{"formula": "GaN (gallium nitride)", "case": "substitutional Mg impurity at the Ga site, charge 0, spin 1/2, about C1 symmetry, nucleus: Ga with 4 N at 1.91 to 1.96 Å, 1.91 Å from the atom with the most spin, mean of 2 alike, the lower in isotropic coupling's size of 2 such", "xc": "DD-PBE0 on HSE06 geometries", "remark": "may not be the lowest state of this charge; the cell is far too small for this state; the isotropic part lacks core polarization", "Fermi contact term for ⁶⁹Ga [MHz]": -25.5, "⁶⁹Ga anisotropic hyperfine parameter b (A∥ = a + 2b) [MHz]": -0.69}